According to DFT-HSE06, VGeSb (space group I4mm) has a volume of 16.7 Å³ per atom.

According to GAM, SrCa2Se3 (space group P-3m1) has a volume of 29.1 Å³ per atom.

At the WC level, BaPdAgIn (space group R3m) shows a volume of 26.6 Å³ per atom.

According to rVV10, H5NCl2 (space group Imm2) (at 8 GPa) has a volume of 10.7 Å³ per atom.